Q: What does HSE06, with a whole hole give for NaCu(SO4)F [C2/c] (element: O, hole: whole)?
A: The first inflection point of the O K-edge (HSE06) is 531.0 eV, the photon energy of the first O K-edge NEXAFS peak at the HSE06 level is 531.33 eV, the X-ray absorption cross-section at the first maximum of the oxygen K edge calculated with HSE06 is 0.136 Mb and the energy of the strongest O K-edge peak (HSE06) is 538.0 eV.